Computed values

monoclinic As2BaSn (C2/c)
functional: r²SCAN
crystallographic density Dx: 5.26 g/cm3
energy above the convex hull of competing phases: -1 meV atom⁻¹
atomisation energy per atom: 3.52 eV per atom

Co2Be3 (R-3m)
functional: r²SCAN
crystallographic density Dx: 5.54 g/cm3
energy above the convex hull of competing phases: 64 meV atom⁻¹
atomisation energy per atom: 4.31 eV per atom
N(EF): 0.58 per eV per atom

trigonal BiGeLaO6 (P312)
functional: r2SCAN+rVV10
shear modulus G: 56 GPa
tensile modulus: 148 GPa

trigonal CPt2W2(01-11) slab (P-3m1)
functional: r²SCAN
workfunction: 4.7 eV